Calculated properties

Calculations on the reaction [C2H3O2]* + Ru(EtCp)2 → EtCp* + [C2H3O2]Ru(EtCp) (Ru(EtCp)2 = bis(ethylcyclopentadienyl)ruthenium) at a full inhibitor layer of acetic acid (bound by AcOH + OH* → C2H3O2* + H2O; 0.7 per nm²) on methylated amorphous SiO2 (a model of SiOCH), with 2.8 Si-CH3 and 1.4 OH per nm² (1.45 nm² cell, gas at 10 Pa) with transition-state theory on rev-vdW-DF2//r2SCAN+rVV10 (remark: not checked against measurements; a higher saddle may lie on the way; from a constrained structure, not a true saddle; one patch of a glass that a learned potential made; the slab may have a lower form; with estimated vibrations) yield a log10 of the rate constant of the reaction from the adsorbed state in s⁻¹ (250 °C) of -15.0.